Relaxed structures from a DFT study of the gas-phase protolysis In(CH3)3 + CH3C(O)OH → In(CH3C(O)O)(CH3)2 + CH4

They can include metastable forms and fragments. Learned potentials proposed many of the starting structures.

A free molecule (4 C, 9 H, 1 In and 2 O atoms, singlet), relaxed in ωB97X-D3(BJ):
16
pbc="F F F"
In -0.105 0.338 -1.041
C -2.168 0.321 -1.547
H -2.765 0.422 -0.629
H -2.429 -0.634 -2.028
H -2.432 1.138 -2.236
C 1.801 0.753 -1.883
H 2.131 -0.089 -2.51
H 2.531 0.891 -1.071
H 1.785 1.66 -2.505
C 0.305 -0.887 2.841
H 0.831 -1.848 2.899
H 0.815 -0.122 3.441
H -0.71 -1.019 3.247
C 0.181 -0.435 1.41
O 0.03 0.799 1.145
O 0.197 -1.288 0.468

The reactants' complex (5 C, 13 H, 1 In and 2 O atoms, singlet), relaxed in ωB97X-D3(BJ):
21
pbc="F F F"
In 0.06 0.25 -1.297
C -1.99 0.612 -1.842
H -2.144 0.458 -2.923
H -2.287 1.645 -1.605
H -2.665 -0.074 -1.307
C 1.665 1.659 -1.563
H 2.52 1.408 -0.916
H 2.023 1.657 -2.606
H 1.338 2.682 -1.322
C 0.658 -1.864 -1.182
H -0.116 -2.567 -0.827
H 1.602 -2.068 -0.648
H 0.848 -2.149 -2.231
C -0.375 0.179 3.401
H 0.534 -0.033 3.982
H -1.18 -0.455 3.801
H -0.645 1.238 3.489
C -0.138 -0.17 1.961
O -0.238 0.634 1.045
O 0.193 -1.442 1.776
H 0.337 -1.6 0.816
